{"formula": "Mn3Sr2AsP3", "sg": "Imm2", "xc": "r²SCAN", "density [g/cm³]": 4.51, "energy above competing phases [meV/atom]": -15, "cohesive energy [eV/atom]": 3.91}
{"formula": "FeHgS2", "sg": "I-42d", "xc": "r²SCAN", "density [g/cm³]": 5.96, "energy above competing phases [meV/atom]": 51, "cohesive energy [eV/atom]": 3.11, "states at Fermi level [per eV per atom]": 0.32}
{"formula": "Pd2Hf", "sg": "I4/mmm", "xc": "r²SCAN", "density [g/cm³]": 12.87, "energy above competing phases [meV/atom]": 9, "cohesive energy [eV/atom]": 5.67, "states at Fermi level [per eV per atom]": 0.58}
{"formula": "FeRb2O3", "sg": "Cmcm", "xc": "r2SCAN+U", "density [g/cm³]": 3.82, "energy above competing phases [meV/atom]": 51}
{"formula": "Lu2Ba2O4Te", "sg": "P-1", "xc": "GGA-PBE", "density [g/cm³]": 6.70, "cohesive energy [eV/atom]": 5.90}
{"formula": "Ti6InAlN2", "sg": "P4/mmm", "xc": "r²SCAN", "density [g/cm³]": 5.31, "cohesive energy [eV/atom]": 5.37, "states at Fermi level [per eV per atom]": 0.75}
{"formula": "ZnNaAs", "sg": "P4/nmm", "xc": "r²SCAN", "density [g/cm³]": 4.48, "energy above competing phases [meV/atom]": -94, "cohesive energy [eV/atom]": 2.35}
{"formula": "BiTh3Se4Cl", "sg": "Amm2", "xc": "HSEsol", "density [g/cm³]": 9.17}
{"formula": "VTi2NaO6", "sg": "C2/m", "xc": "r2SCAN+U", "density [g/cm³]": 3.87, "energy above competing phases [meV/atom]": 12}
{"formula": "AlPt2Ca", "sg": "R-3m", "xc": "GGA-PBE", "density [g/cm³]": 10.32, "energy above competing phases [meV/atom]": -39, "cohesive energy [eV/atom]": 5.15, "states at Fermi level [per eV per atom]": 0.40}
{"formula": "Li5Cr2H13", "sg": "P1", "xc": "r²SCAN", "density [g/cm³]": 1.48, "energy above competing phases [meV/atom]": 79, "cohesive energy [eV/atom]": 2.46}
{"formula": "VSrF4", "sg": "Cmc21", "xc": "r2SCAN+U", "density [g/cm³]": 4.15, "energy above competing phases [meV/atom]": 37}